First-principles data

Zn₇Sr₂ in R3̄m by r2SCAN -> avg. Bader charge (Sr) 1.28 e, avg. Bader charge (Zn) -0.37 e
Hf2RuB2 in P4/mbm by r2SCAN -> avg. Bader charge (Hf) 1.72 e, avg. Bader charge (Ru) -0.87 e, avg. Bader charge (B) -1.28 e
Al₃PdY in Pnma by r2SCAN -> avg. Bader charge (Y) 1.52 e, avg. Bader charge (Pd) -3.71 e, avg. Bader charge (Al) 0.73 e
AlZn₃Ir₂Ca₂ in Cm by r2SCAN -> avg. Bader charge (Ca) 1.39 e, avg. Bader charge (Ir) -2.13 e, avg. Bader charge (Zn) -0.01 e, avg. Bader charge (Al) 1.49 e
Sn₂Ni₉W in P4/mmm by r2SCAN -> avg. Bader charge (W) 0.83 e, avg. Bader charge (Ni) -0.21 e, avg. Bader charge (Sn) 0.52 e
GaTi₂Zr in P4/mmm by r2SCAN -> avg. Bader charge (Zr) 0.55 e, avg. Bader charge (Ti) 0.55 e, avg. Bader charge (Ga) -1.65 e
InZnAu₆ in Fmmm by r2SCAN -> avg. Bader charge (Au) -0.27 e, avg. Bader charge (Zn) 0.69 e, avg. Bader charge (In) 0.94 e
InAuPt in Pmc2₁ by r2SCAN -> avg. Bader charge (Pt) -0.58 e, avg. Bader charge (Au) -0.36 e, avg. Bader charge (In) 0.93 e
NiNa₂F₅ in C2/c by r2SCAN+U -> avg. Bader charge (Na) 0.91 e, avg. Bader charge (Ni) 1.75 e, avg. Bader charge (F) -0.71 e
Sr5Si3H in I4/mcm by r2SCAN -> avg. Bader charge (Sr) 1.32 e, avg. Bader charge (Si) -1.93 e, avg. Bader charge (H) -0.81 e
Ag2Ga2SeS3 in C2 by r2SCAN -> avg. Bader charge (Ag) 0.42 e, avg. Bader charge (Ga) 1.27 e, avg. Bader charge (Se) -0.73 e, avg. Bader charge (S) -0.88 e
V₈MgO₂₀ in Pm by r2SCAN+U+rVV10 -> avg. Bader charge (Mg) 1.77 e, avg. Bader charge (V) 2.29 e, avg. Bader charge (O) -1.00 e
Ba₃AsS in P2₁/m by r2SCAN+rVV10 -> avg. Bader charge (Ba) 1.14 e, avg. Bader charge (As) -1.93 e, avg. Bader charge (S) -1.50 e
YLa₂P₃ in P3̄m1 by r2SCAN+rVV10 -> avg. Bader charge (La) 1.70 e, avg. Bader charge (Y) 1.87 e, avg. Bader charge (P) -1.76 e
CoRbTeO₆ in P312 by r2SCAN+U -> avg. Bader charge (Rb) 0.92 e, avg. Bader charge (Co) 1.78 e, avg. Bader charge (Te) 3.38 e, avg. Bader charge (O) -1.01 e
Pd4SbAs in Cmc21 by r2SCAN -> avg. Bader charge (Pd) -0.16 e, avg. Bader charge (Sb) 0.56 e, avg. Bader charge (As) 0.10 e
V6PtGa in Pm-3 by r2SCAN -> avg. Bader charge (V) 0.58 e, avg. Bader charge (Pt) -2.34 e, avg. Bader charge (Ga) -1.16 e
germanium tetrafluoride in I4/mmm by r2SCAN+rVV10 -> avg. Bader charge (Ge) 2.82 e, avg. Bader charge (F) -0.71 e
Ga₂AgY in Pnma by r2SCAN -> avg. Bader charge (Y) 1.62 e, avg. Bader charge (Ag) -0.61 e, avg. Bader charge (Ga) -0.50 e
Sn4Te2SeS in P2/m by r2SCAN+rVV10 -> avg. Bader charge (Sn) 0.83 e, avg. Bader charge (Te) -0.71 e, avg. Bader charge (Se) -0.90 e, avg. Bader charge (S) -1.03 e
Mo₆DyS₈ Chevrel phase by r2SCAN -> avg. Bader charge (Dy) 2.01 e, avg. Bader charge (Mo) 0.98 e, avg. Bader charge (S) -0.99 e
Bi₂ZnY₅ in Pnma by r2SCAN+rVV10 -> avg. Bader charge (Y) 1.28 e, avg. Bader charge (Zn) -2.42 e, avg. Bader charge (Bi) -1.99 e
VAgOF₄ in P2₁/c by r2SCAN -> avg. Bader charge (Ag) 0.89 e, avg. Bader charge (V) 2.45 e, avg. Bader charge (O) -0.77 e, avg. Bader charge (F) -0.64 e
ScSr₂LiB₄O₁₀ in P2₁/c by r2SCAN -> avg. Bader charge (Li) 0.91 e, avg. Bader charge (Sr) 1.67 e, avg. Bader charge (Sc) 2.17 e, avg. Bader charge (B) 2.41 e, avg. Bader charge (O) -1.61 e
BeMgGeO₄ in I4̄ by r2SCAN -> avg. Bader charge (Mg) 1.76 e, avg. Bader charge (Be) 1.76 e, avg. Bader charge (Ge) 2.47 e, avg. Bader charge (O) -1.50 e
Nb₄RhS₈ in P6₃/mmc by r2SCAN -> avg. Bader charge (Rh) 0.55 e, avg. Bader charge (Nb) 1.58 e, avg. Bader charge (S) -0.86 e
C₉H₃Cl₃N₄O₅ in P2₁ by r2SCAN+rVV10 -> avg. Bader charge (C) 0.39 e, avg. Bader charge (H) 0.16 e, avg. Bader charge (O) -0.53 e, avg. Bader charge (N) -0.24 e, avg. Bader charge (Cl) -0.12 e
Ca3PtBi2 in Pnma by r2SCAN+rVV10 -> avg. Bader charge (Ca) 1.38 e, avg. Bader charge (Pt) -1.44 e, avg. Bader charge (Bi) -1.35 e
ordered Cu₃Ge₀.₅Si₀.₅ in P4/mmm by r2SCAN -> avg. Bader charge (Cu) 0.02 e, avg. Bader charge (Ge) -0.12 e, avg. Bader charge (Si) 0.02 e
ZnFr₂F₅ in P4/mmm by r2SCAN -> avg. Bader charge (Fr) 0.95 e, avg. Bader charge (Zn) 1.72 e, avg. Bader charge (F) -0.72 e
Ru₄Ba₂Ge₃As in Amm2 by r2SCAN -> avg. Bader charge (Ba) 1.30 e, avg. Bader charge (Ru) -0.41 e, avg. Bader charge (Ge) -0.17 e, avg. Bader charge (As) -0.46 e
W₂FeLiO₈ in C2/c by r2SCAN+U -> avg. Bader charge (Li) 0.92 e, avg. Bader charge (Fe) 2.02 e, avg. Bader charge (W) 3.18 e, avg. Bader charge (O) -1.16 e